DFT results

| Formula | Space group | Case | Method | Result |
|---|---|---|---|---|
| CdZn₃O₄ | P3m1 | - | r2SCAN meta-GGA | length of lattice vector a 3.299 angstrom; lattice parameter c 21.76 angstrom |
| ZrTiN₂ | P4/mmm | O-on-N substitution (next to 4 Ti and 2 Zr), doped with 25% oxygen | GGA-PBE | length of lattice vector a 3.163 angstrom; lattice parameter c 4.431 angstrom; average distance from the dopant site to its 6 nearest neighbors 2.251 angstrom; per-atom volume change ΔV/V_0 0.535 % |
| GeBiSbSe₄ | R3m | - | rev-vdW-DF2 | length of lattice vector a 4.060 angstrom; lattice parameter c 39.20 angstrom; calculated density 6.404 g/cm3; ⟨d_NN⟩ 2.810 angstrom; mean interlayer d-spacing 13.07 angstrom |
| WPdSi | Pnma | - | GGA-PBE | length of lattice vector a 6.519 angstrom; cell length b 3.640 angstrom; lattice parameter c 7.472 angstrom; calculated density 11.93 g/cm3; ⟨d_NN⟩ 2.449 angstrom; shortest nearest-neighbor distance 2.356 angstrom |
| InGa₂PSb₂ | Cm | - | r2SCAN meta-GGA | length of lattice vector a 7.429 angstrom; cell length b 12.75 angstrom; lattice parameter c 4.285 angstrom; calculated density 5.295 g/cm3; ⟨d_NN⟩ 2.497 angstrom; mean Sb–neighbor distance (4 nearest neighbors) 2.695 angstrom |
| ZnCr₂O₄ | I4₁/amd | F-on-O substitution, 1/16 substitution | r2SCAN meta-GGA | length of lattice vector a 5.942 angstrom; lattice parameter c 8.282 angstrom; average distance from the dopant site to its 4 nearest neighbors 2.148 angstrom; per-atom volume change ΔV/V_0 1.677 % |
| IrSbS | Pmn2₁ | B-on-S substitution, 1/8 substitution | DFT-LDA | length of lattice vector a 3.782 angstrom; cell length b 4.879 angstrom; lattice parameter c 6.029 angstrom; average distance from the dopant site to its 4 nearest neighbors 2.384 angstrom; per-atom volume change ΔV/V_0 -1.322 % |
| PbSiO₃ | Pm3̄m | - | GGA-PBEsol | length of lattice vector a 3.707 angstrom |
| 1T-TiSSe | P3m1 | - | rev-vdW-DF2 | length of lattice vector a 3.449 angstrom; lattice parameter c 5.874 angstrom; calculated density 4.360 g/cm3; ⟨d_NN⟩ 2.461 angstrom; mean interlayer d-spacing 5.874 angstrom |
| CoAg₂Al₃ | P3m1 | B-on-Al substitution (site 3 of 3), 1/12 substitution | GGA-PBE | length of lattice vector a 2.874 angstrom; lattice parameter c 12.82 angstrom; average distance from the dopant site to its 3 nearest neighbors 1.913 angstrom; per-atom volume change ΔV/V_0 -0.930 % |
| HfTiIr₂Si₄ | Pm | Co-on-Ir substitution (site 1 of 2), 1/8 substitution | GGA-PBEsol | length of lattice vector a 4.689 angstrom; cell length b 3.845 angstrom; lattice parameter c 6.392 angstrom; average distance from the dopant site to its 7 nearest neighbors 2.566 angstrom; per-atom volume change ΔV/V_0 -0.690 % |
| LaIrNiAs2 | Cmme | - | GGA-PBE | length of lattice vector a 6.156 angstrom; cell length b 6.162 angstrom; lattice parameter c 9.728 angstrom |